First-principles data

an isolated pair of neutral S and Ar atoms, lowest electronic state found, head-on collision, by centre-of-mass energy
functional: scalar-relativistic Hartree-Fock
remark: not checked against measurements
distance of closest approach (at 1 eV): 2.470 Å
distance of closest approach (at 3 eV): 2.001 Å
distance of closest approach (at 10 eV): 1.516 Å
distance of closest approach (at 30 eV): 1.241 Å
distance of closest approach (at 100 eV): 0.966 Å
distance of closest approach (at 300 eV): 0.688 Å